Simulation summary

According to DFT (r2SCAN), a complex of sulfur on a lattice site and aluminum on a lattice site in alpha-Ge (ground-state configuration in each charge state) has a transition level above valence band (+1/0) of 0.20 eV, a pressure coefficient of the transition level's height above the valence band (+1/0) of 18 meV/GPa and a pressure coefficient of the transition level's depth below the conduction band (+1/0) of 29 meV/GPa.
According to RPBE//r2SCAN+rVV10, ZrN (100) surface, bare before adsorption, with 14.3 × 10¹⁴ O atoms/cm² adsorbed (surface unit cell of 0.84 nm²) (remark: a rebuilt layer, which a real surface needn't reach; the slab may be too thin) has a work function of 5.52 eV and a change in work function from the unmodified surface of 3.39 eV.